Calculated properties

formula; symmetry; system; method; remark; result
Sr2HfTiO6; Pmm2; -2.4% biaxial strain in the (001) plane; PBEsol; doubtful; hole eff. mass (directional harmonic avg.) 1.354 m_0
TiWO5; I4mm; -; PBE; doubtful; hole eff. mass (directional harmonic avg.) 1.479 m_0
BeZnS2; P-6m2; -; PBEsol; -; hole eff. mass (directional harmonic avg.) 0.531 m_0
tetragonal Hf3TiO8; P-4m2, tetragonal; -; LDA; doubtful; hole eff. mass (directional harmonic avg.) 1.693 m_0
PbHgSe2; -; ultrathin sheet, biaxially strained in plane by -0.75%; LDA; -; "hole eff. mass (directional harmonic avg.) 0.104 m_0; energy relative to the unstrained structure 0.939 meV per atom; average in-plane stress σ2D (+ tensile, − compressive) -0.496 N/m"
rhombohedral MgGeTi2O6; R3, rhombohedral; under biaxial strain of +3% in the (11-20) plane, other dimensions fixed; PBEsol; -; "hole eff. mass (directional harmonic avg.) 4.667 m_0; energy relative to the unstrained structure 16.43 meV per atom; mean in-plane stress σ∥ (positive = tensile) 7.655 GPa"
tetragonal YSc2InN4; I4/mmm, tetragonal; shear strain of +2.25% between the [110] and [001] directions; r²SCAN; doubtful; hole eff. mass (directional harmonic avg.) 0.456 m_0
hexagonal silica (SiO2); P6322, hexagonal; under biaxial strain of +2.4% in the (0001) plane, other dimensions fixed; PBE; doubtful; hole eff. mass (directional harmonic avg.) 1.727 m_0
monoclinic magnesium metasilicate (MgSiO3); C2/m, monoclinic; -; PBEsol; doubtful; hole eff. mass (directional harmonic avg.) 8.422 m_0
hexagonal InAlO3; P63/mmc, hexagonal; -; PBE; -; hole eff. mass (directional harmonic avg.) 1.448 m_0
α-germanium nitride; -; -0.8% biaxial strain parallel to (0001); PBEsol; -; hole eff. mass (directional harmonic avg.) 1.408 m_0
hexagonal GeSiO4; P-6m2, hexagonal; -; PBEsol; doubtful; hole eff. mass (directional harmonic avg.) 1.850 m_0
orthorhombic Be2ZnH6; C222, orthorhombic; -; PBEsol; -; hole eff. mass (directional harmonic avg.) 1.119 m_0
orthorhombic CsCNS; Pnma, orthorhombic; -; r2SCAN+rVV10; -; hole eff. mass (directional harmonic avg.) 4.055 m_0
orthorhombic chromium trioxide (CrO3); Ama2, orthorhombic; under biaxial strain of +1.6% in the (010) plane, other dimensions fixed; LDA; doubtful; hole eff. mass (directional harmonic avg.) 2.601 m_0
Mg4Se3S5; P1; -; LDA; -; hole eff. mass (directional harmonic avg.) 0.580 m_0
tetragonal Mg6N2PSb; P4/mmm, tetragonal; -; mBJ; -; hole eff. mass (directional harmonic avg.) 0.319 m_0
monoclinic Al2PAs; Cm, monoclinic; -; PBE+SOC; -; hole eff. mass (directional harmonic avg.) 0.324 m_0
orthorhombic K2NaGaP2; Ibam, orthorhombic; under uniaxial strain of +3% in the [010] direction; GLLB-SC; doubtful; hole eff. mass (directional harmonic avg.) 0.858 m_0
orthorhombic Cs2BaSnBr5Cl; Amm2, orthorhombic; -; PBE+D3; -; hole eff. mass (directional harmonic avg.) 0.306 m_0
InSbOF5; C2/m; +6.75% shear strain between [001] and [010]; PBEsol; doubtful; hole eff. mass (directional harmonic avg.) 2.327 m_0
monoclinic CdZn5O6; Cm, monoclinic; -; AM05; -; hole eff. mass (directional harmonic avg.) 0.388 m_0
rhombohedral SrAl2HfO6; R32, rhombohedral; -; SCAN; doubtful; hole eff. mass (directional harmonic avg.) 1.943 m_0
rhombohedral InAlCdO4; R3m, rhombohedral; at the lattice parameters of InAlZnO4; SCAN; doubtful; hole eff. mass (directional harmonic avg.) 2.561 m_0